Calculations on niobium monophosphide (I4_1md, No. 109) with GGA-PBEsol (remark: doubtful: the k-mesh, or the interpolation on it, may be too coarse) yield an elastic Debye temperature of 472.9 K.